Simulation summary

- ordered Sn₀.₂₅Si₀.₇₅ [P3̄m1]: DFT (PBEsol) (remark: without LO-TO splitting) highest Γ-point phonon frequency 468 cm⁻¹
- ordered WSe₁.₇₅Te₀.₂₅ [P3m1], (0001) biaxial strain, ε = +1.5%: GFN1-xTB (tight binding) reciprocal of the direction-averaged inverse hole effective mass 0.684 m_0, strain-induced change in total energy 5.084 meV per atom, avg. in-plane stress (+ = tension) 2.796 GPa
- FeCoPtNi [Pmmm], +0.8% biaxial strain in the (010) plane: DFT (PBEsol) mean atomic volume 12.0 A^3/atom
- NbWMo2 [Pm], -1.5% biaxial strain in the (001) plane: DFT (PBEsol) mean density of states in a window of roughly ±0.2 eV centred on EF 0.439 states/eV per atom
- MnCoSn₂O₆ [R3], (0001) biaxial strain, ε = +1.5%: DFT (PBE) (remark: not the ground state) maximum local spin moment 4.389 μB, avg. in-plane stress (+ = tension) 4.617 GPa
- Li₂AgBi [Fm3̄m]: PET-OMat-S (machine-learned potential) elastic tensor component C11 28.30 GPa, elastic tensor component C12 37.01 GPa, elastic tensor component C44 27.28 GPa
- AgIn [P-6m2], +1.5% biaxial strain in the (0001) plane: r2SCAN+rVV10 mean atomic volume 20.6 A^3/atom
- In₅GaN₆ [Pmm2], (001) biaxial strain, ε = +3%: DFT (PBE) maximum distance from N to its first-shell neighbors 2.217 Å, out-of-plane strain normal to (001) -3.939 %
- TiV₂NbO₈ [Immm]: DFT (PBEsol) mean atomic volume 10.4 A^3/atom
- Ru₂FeNiSi₈ [R3m]: SevenNet-l3i5 (machine-learned potential) lowest optical phonon frequency at Γ (imaginary shown as negative) 72.69 cm⁻¹
- B2 NiMn [Pm3̄m]: revPBE mean density of states in a window of roughly ±0.2 eV centred on EF 0.750 states/eV per atom, mean carrier speed at the Fermi energy 3.484 10⁵ m/s, spin polarization near the Fermi level -64.39 %, maximum local spin moment 3.426 μB
- YAl3O6 [C2/m], -1.2% biaxial strain in the (001) plane: DFT (PBE) electron band mass 0.40 m_0
- Zr₅CN₄ [R3̄m]: DFT (PBE) mean density of states in a window of roughly ±0.2 eV centred on EF 0.322 states/eV per atom
- MgGaB₂C₂ [Pmm2]: DFT (PBEsol) theoretical bandgap energy 0.00 eV
- Ti₃Nb₅C₄ [P3m1]: DFT (PBE) density 6.683 g/cc, ⟨dNN⟩ 2.292 Å, unit-cell edge length a 3.079 Å, cell length c 19.86 Å, mean distance between the Nb site and its first-shell neighbors 2.775 Å
- InAuO [Cmme]: DFT (PBEsol) (remark: doubtful) mean density of states in a window of roughly ±0.2 eV centred on EF 0.089 states/eV per atom